Calculated properties

CaRuZn (Imma) was studied in r²SCAN, where its nearest neighbours (Ru–Ru) equals 2.58 Å, its nearest neighbours (Ru–Zn) equals 2.68 Å and its nearest neighbours (Ca–Zn) equals 3.05 Å.

buckhornite (Pb₂BiAuTe₂S₃) was studied in r2SCAN+rVV10, where its states at the Fermi level per eV per atom of its element (Pb 6s) equals 0.002, its states at the Fermi level per eV per atom of its element (Pb 6p) equals 0.005, its states at the Fermi level per eV per atom of its element (Bi 6s) equals 0.001, its states at the Fermi level per eV per atom of its element (Bi 6p) equals 0.003, its states at the Fermi level per eV per atom of its element (Au 5d) equals 0.080 and its states at the Fermi level per eV per atom of its element (Te 5s) equals 0.016.

tetragonal TaW₄Mo₄ (I4/mmm, no. 139) was studied in r²SCAN (remark: metallic, and in good metals electrons carry most of the heat), where its bulk over shear modulus equals 2.10, its longitudinal sound speed equals 5.58 km/s, its transverse sound speed equals 3.01 km/s, its mean sound speed equals 3.36 km/s, its Debye temperature equals 398 K and its minimum lattice thermal conductivity equals 1.0 W/(m K).

tetragonal Ti₁₀AlSb₅ (I422, no. 97) was studied in r²SCAN, where its states at the Fermi level equals 0.90 per eV per atom.

orthorhombic Co₂Ni (Pnma, no. 62) was studied in r²SCAN, where its shear modulus equals 97.8 GPa, its Young's modulus equals 255 GPa, its Poisson ratio equals 0.30, its density equals 9.15 g/cm³, its hydrostatic bulk modulus equals 218 GPa and its universal anisotropy index equals 1.9.

Within r2SCAN+rVV10, orthorhombic AgClO₄·H₂O (Pbca, no. 61) is found to have an electrons per atom (filled shells, Ag 4d) of 9.9, a band centre from the valence band top (filled shells, Ag 4d) of -0.86 eV, an electrons per atom (filled shells, H 1s) of 0.3, a band centre from the valence band top (filled shells, H 1s) of -7.91 eV, an electrons per atom (filled shells, Cl 3p) of 1.4 and a band centre from the valence band top (filled shells, Cl 3p) of -8.63 eV.

CaCdFeF6 (P42nm) was studied in r2SCAN+U, where its distance to the next valence band of its spin equals 0.00 eV and its distance to the valence top of the other spin equals 1.90 eV.

Within r²SCAN, monoclinic Cs₂H₆TeO₆Cl₂ (P2₁/c, no. 14) is found to have an elastic constant (C46) of 2.6 GPa.

Within r²SCAN, trigonal Np₂H₂SeS (P3̄m1, no. 164) is found to have a field gradient Vzz (S) of 1.16 ×10²¹ V/m², a field gradient's asymmetry (S) of 0.00, a quadrupole coupling size (S) of 1.94 MHz and a highest NQR line (S) of 0.971 MHz.

Within r²SCAN, cubic SrAu₅ (F4̄3m, no. 216) is found to have a nearest neighbours (Au–Au) of 2.78 Å and a nearest neighbours (Sr–Au) of 3.27 Å.

Within r²SCAN, monoclinic CsRb₂AcF₆ (C2/m, no. 12) is found to have an electron effective mass of 0.55 m_e.

tetragonal Y₂CoNi₃As₄ (P4̄m2, no. 115) was studied in r²SCAN (remark: metallic, and in good metals electrons carry most of the heat), where its bulk over shear modulus equals 2.43, its longitudinal sound speed equals 5.23 km/s, its transverse sound speed equals 2.70 km/s, its mean sound speed equals 3.02 km/s, its Debye temperature equals 358 K and its minimum lattice thermal conductivity equals 0.94 W/(m K).